DFT results

According to scalar-relativistic MP2, an isolated pair of neutral Cu and Hg atoms (lowest electronic state found, relative to the separate atoms) (remark: not checked against measurements) has a V(r = 0.8 Å) of 483.4 eV, a V(r = 0.9 Å) of 297.2 eV, a V(r = 1 Å) of 187.9 eV, a V(r = 1.1 Å) of 120.7 eV, a V(r = 1.2 Å) of 77.05 eV and a V(r = 1.3 Å) of 49.30 eV.

According to DFT (PBEsol), Mg impurity at the Sigma 3 (112) symmetric tilt boundary about [1$\bar{1}$0] in bcc Mo (1 solute atom per 0.73 nm²) (remark: the same calculation in r2SCAN missed its lab check) has a minimum segregation energy over all sites, relative to a substitutional site in bulk Mo (negative if bound) of 0.02 eV.

According to ωB97M-V//ωB97X-D3(BJ), the gas-phase ligand exchange Ir(EtCp)(chd) + AlH3 → IrH(chd) + AlH2(EtCp) (chd: 1,3-cyclohexadiene) (remark: not checked against measurements) has a ΔH of reaction at 298 K of 164.4 kJ/mol, a Δ$_r$G(100 °C, 1 bar) of 144.9 kJ/mol, a Δ$_r$G(200 °C, 1 bar) of 139.0 kJ/mol, a Δ$_r$G(300 °C, 1 bar) of 133.1 kJ/mol and a Δ$_r$G(400 °C, 1 bar) of 127.1 kJ/mol.

According to PBEsol on rescaled r2SCAN geometries, a freestanding [100]-oriented nanowire, 1.23 nm in diameter, of cubic Ir (space group Fm$\bar{3}$m, no. 225) (32 atoms/cell) (remark: not checked against measurements) has a formation energy per atom relative to the parent bulk crystal at 0 K of 1.038 eV per atom and an excess energy per unit nominal surface area at 0 K of 3.61 J/m^2.

According to r2SCAN+rVV10//rev-vdW-DF2, CH$_3$C(O)O on Ru(10$\bar{1}$5) (remark: the same calculation in rev-vdW-DF2 missed its lab check) has a formation energy referenced to gas-phase CH$_4$, H$_2$O and H$_2$ of 0.41 eV.

According to r2SCAN meta-GGA, Si-substituted Hf$_{0.5}$Zr$_{0.5}$O$_2$ with the tetragonal P42/nmc structure and an Si cation fraction of 6.25% (film constrained in plane to the (001) net of the polar phase, biaxially strained by -2%, own lowest-energy orientation, alloy modeled by one Hf$_{15}$Zr$_{15}$Si$_2$O$_{64}$ SQS) (remark: not checked against measurements; the tetragonal cell is distorted, and is tetragonal only on average) has an average high-frequency dielectric constant ε$_∞$ of 4.74.

At the r2SCAN meta-GGA level, an O atom (bonded to 2 In and 1 Zn; 1.73 Å from the defect) at interstitial H (charge +1; as a hydroxyl; nearest metals Zn at 2.4 Å, In at 2.7 Å, In at 2.7 Å, Zn at 2.8 Å and In at 2.9 Å) in In-Zn-O in the amorphous phase (In:Zn at. ratio 2:1) (remark: such values missed their lab check; a learned potential made the glass; includes a lasting rearrangement of the glass) shows a ¹⁷O quadrupole coupling constant (C_Q) of 2.11 MHz and a quadrupolar asymmetry of 0.27.

According to r2SCAN meta-GGA, an O atom (bonded to 2 Ga and 2 Zn; 3.15 Å from the defect) at an O vacancy holding one H (charge -1; as H on metal; the missing O was bonded to 1 Ga and 2 Zn; nearest metals Ga at 1.5 Å, Zn at 1.7 Å, Zn at 1.8 Å, Zn at 2.7 Å and Ga at 3.3 Å) in amorphous In-Ga-Zn oxide (In:Ga:Zn = 1:3:6) (remark: such values missed their lab check; a learned potential made the glass; metals trap two of the electrons, and in HSE06 such forms are almost never as stable as charge +1) has a ¹⁷O quadrupole coupling constant (C_Q) of 2.90 MHz and a quadrupolar asymmetry of 0.53.

According to r2SCAN+SOC + a Boltzmann size-effect model, L12 Pt$_3$Ag (space group Pm$\bar{3}$m, no. 221) (single-crystalline, specularity parameter p = 0, average over crystal orientations) (remark: not checked against measurements; its bulk resistivity comes from a calculation that missed its lab check) has an electrical resistivity as a 5 nm thin film at 295 K of 21.8 μΩ cm, an electrical resistivity as a 10 nm thin film at 295 K of 17.8 μΩ cm, an electrical resistivity as a 20 nm thin film at 295 K of 15.6 μΩ cm and an electrical resistivity as a 50 nm thin film at 295 K of 14.4 μΩ cm.

At the ωB97M-V//ωB97X-D3(BJ) level, gaseous ZrO (name: zirconium monoxide) (remark: a ground state's spin is unsure; spin-contaminated) shows an adiabatic ionisation energy of 6.68 eV.

According to DFT (PBEsol), the L12 Al3Sc(111) / 11 atomic planes of Ta-terminated rock-salt TaN(111) / L12 Al3Sc(111) junction (listed from the bottom up, matched at 4:13:4 surface cells, strained by up to 2.1%, each crystal's close-packed rows turned from the last one's by 14° then 14°, the two leads twinned) (remark: the same calculation in r2SCAN missed its lab check; an idealized interface) has an adhesive work between TaN and the Al$_3$Sc above it of 3.76 J/m^2.

At the r2SCAN-D4/SMD//B3LYP-D4 with no outer waters level, the aqueous-phase ligand exchange [Pd(H$_2$O)$_4$]²⁺ + C$_6$H$_4$N$_3$⁻ → [Pd(C$_6$H$_4$N$_3$)(H$_2$O)$_3$]⁺ + H$_2$O (ligand, in any protonation state: benzotriazole) (remark: the same calculation in ωB97M-V/SMD missed its lab check; the method's mean absolute error on like measurements is 8.8 log units) shows a base-10 logarithm of the binding constant K at 25 °C of 23.3.

At the r2SCAN meta-GGA level, an N vacancy near the interface of Si3N4 on the polar faces of GaN (3.9 Å into the GaN from interface 1, the Ga face, (0001), of GaN against Si3N4, total charge +2, reaction: H in the N vacancy → the vacancy + H on a nearby anion) (remark: one path at one site in one model; a higher saddle may be missing; the products have a lower arrangement; not checked against measurements) shows an activation energy for the reverse reaction, E$_a$,r of 1.00 eV.

According to r2SCAN on r2SCAN+rVV10 geometries, the reaction Si-O + HBr → Si-Br + H-O of one molecule with one Si-O bond in porous OSG low-k dielectric (SiCOH) with Si:CH3 = 3:2 (represented by Si$_{27}$C$_{18}$O$_{45}$H$_{54}$) (one bond selected for low E$_{TS}$, r = 1.64 Å, θ(Si–O–Si) = 128°, nearest neighbors of attacked Si: 3 O and 1 C, of leaving O: 2 Si) (remark: the same calculation in r2SCAN+rVV10 missed its lab check on reaction energies; the glass is a bond-switching model) has an energy of reaction from the separated gas molecule and glass, negative when energetically favored of -0.02 eV.

At the HSE06-D3(BJ)//r2SCAN+rVV10 level, MoCl5 adsorbed on a full inhibitor layer of 1,2,4-triazole (bound by triazole + NH2* → C2H2N3* + NH3; 3.4 per nm²), less one molecule per cell, on amorphous Si3N4 with 4.3 NH2 and 4.3 NH per nm² (1.16 nm² cell) (remark: not checked against measurements; one patch of a glass that a learned potential made; the slab has a lower form) shows an E$_{ads}$ of the molecule (negative = bound) of -1.69 eV.

At the LAK ΔSCF on r2SCAN geometries level, a Zn atom (neighbours O at 1.92, 1.94, 1.97 and 2.03 Å; nearest metal Zn at 2.89 Å; 2.39 Å from the defect) at interstitial H (charge +1; as a hydroxyl; nearest metals Zn at 2.4 Å, Zn at 2.6 Å, In at 2.7 Å, In at 2.9 Å and Zn at 3.0 Å) in In-Ga-Zn oxide (amorphous, 5:1:6 metal atomic ratio) (remark: not checked against measurements; a learned potential made the glass; without the cell's charged background, about 0.2 eV higher per unit of positive charge) shows a Zn 2p XPS binding energy shift vs. the mean over Zn atoms in the defect-free film of 0.09 eV.

According to PBE0-D3(BJ) on r2SCAN+rVV10 geometries, one triplet O2 molecule in FSG (SiOF) with 7 at.% F (modeled as Si$_{36}$F$_8$O$_{68}$) (energetically preferred site in one glass model, centered 3.02 Å from the nearest atom of the unperturbed network, closest approach O–F at 2.91 Å) (remark: not checked against measurements; the glass is a bond-switching model; the search can miss sites where the gas takes an electron or reacts) has an energy of solution from the gas phase (negative if energetically favourable) of -0.23 eV.

At the ωB97M-V/SMD//B3LYP-D4 with no outer waters level, the aqueous conversion of [Zr(C3H3O4)(OH)(H2O)5]²⁺ (dodecahedral, singlet, ligand bound by 2 carboxyl O, protonated at carboxyl O) to [Zr(C3H3O4)(OH)(H2O)5]²⁺ (capped octahedral, singlet, ligand bound by 1 carboxyl O, protonated at carboxyl O) (ligand, in any protonation state: malonate) (remark: not checked against measurements) shows a standard Gibbs free energy change at 25 °C of 8.2 kJ/mol.

According to r2SCAN+rVV10, W substitutional at the Te site of freestanding single-layer 2H-WTe$_2$ (remark: not checked against measurements) has a formation energy when neutral (from bcc W and solid Te) of 4.81 eV.

At the a collision-limit estimate on CCSD(T)//PBE0-D3(BJ) level, the gas-phase reaction SbH2(NMe2) → SbH2 + NMe2 (remark: not checked against measurements) shows an upper-limit estimate of log10(k$_∞$ / s⁻¹) at T = 200 °C of -4.3, an upper-limit estimate of log10(k$_∞$ / s⁻¹) at T = 300 °C of -0.4 and an upper-limit estimate of log10(k$_∞$ / s⁻¹) at T = 400 °C of 2.3.

At the r2SCAN+rVV10//rev-vdW-DF2 level, Rh(cyclo[C(CH$_2$)CHCHCHCH])(chd)* → Rh(chd)* + cyclo[C(CH$_2$)CHCHCHCH]* on Rh(211) (chd: 1,3-cyclohexadiene) (remark: the same calculation in rev-vdW-DF2 missed its lab check; a bond is so stretched that an adsorbate may be little more than its pieces; no saddle, as the path falls straight to the products; the slab's lower magnetic state isn't used) shows an energy of the highest point on the proposed path relative to the adsorbed reactant of 0.17 eV.

According to DD-RSH-CAM, the point defect F$_{\mathrm{N}}$ in GaN has an E(2+/0) - E$_{VBM}$ of 3.07 eV and an E$_{CBM}$ - E(2+/0) of 0.56 eV.

At the HSE06 on r2SCAN+rVV10 geometries level, a free-standing (100) slab of monoclinic (P21/c) ZrO$_2$ with 6 cation layers (with 1 adsorbed HF per face in a 28 Å² surface unit cell) (remark: this method missed its lab check; sensitive to the arrangement of H; the k-mesh can miss a band edge) shows a mean bulk-based ionization potential (IP) of the top and bottom surfaces of 9.02 eV.

At the B3LYP-D4/C-PCM level, the sixth transition state in the aqueous cleavage of the Si-N bond of Si(NH2)2F-NHSiH3 (a cluster model of silicon nitride) by HF (6 further explicit waters, etchant at 1 mol/L, associative path; at this point: H transfer) shows a Si–N(leaving group) distance of 2.002 Å and a magnitude of the unstable-mode frequency of 951 1/cm.